Fe-Pt compound FePt₂ (space group No. 63) by r²SCAN => incompressibility 229 GPa
Rb3TcO3 (space group Cmcm) by r²SCAN => spacing between the uppermost valence band and the next one of like spin 0.16 eV
C₁₄H₁₀Cu₂N₆O (space group No. 7) by r2SCAN+rVV10 => N–H nearest-neighbor distance 1.02 Å, C–H nearest-neighbor distance 1.08 Å, C–N nearest-neighbor distance 1.17 Å, C–O nearest-neighbor distance 1.23 Å, nearest-neighbour spacing d(C–C) 1.38 Å, Cu–C nearest-neighbor distance 1.86 Å
cerium yttrium sulfide (CeY₂S₅) (space group No. 63) by r2SCAN+rVV10 shifted to the HSE06 gap => refractive index n (λ → ∞) 2.42, ε∞ 5.86, index of refraction at 589 nm 2.93, optical birefringence (λ → ∞) 0.198, birefringence Δn at 589 nm 0.394, optical absorption edge at 1 μm⁻¹ (direct transitions only) 2.06 eV
strontium americium tantalum oxide (Sr₂AmTaO₆) (space group No. 14) by r²SCAN => strontium electric field gradient (Vzz) -5.26 ×10²¹ V/m², ηQ(Sr) 0.20, absolute value of the nuclear quadrupole coupling constant of strontium 38.8 MHz, highest Sr NQR frequency 6.44 MHz, tantalum electric field gradient (Vzz) 4.29 ×10²¹ V/m², ηQ(Ta) 0.69
Sr2CaZn6 (space group P6/mmm) by r²SCAN => spectral reflectance R(λ) at 450 nm 66 %, spectral reflectance R(λ) at 550 nm 66 %, spectral reflectance R(λ) at 633 nm 74 %, spectral reflectance R(λ) at 650 nm 78 %
antifluorite potassium hexachloroplatinate(IV) by r2SCAN+rVV10 => Pt–Cl nearest-neighbor distance 2.33 Å, K–Cl nearest-neighbor distance 3.42 Å
Pd-Cu-Ag compound Pd₈Cu₂Ag (space group No. 12) by r²SCAN => magnetization M 0.05 μB per atom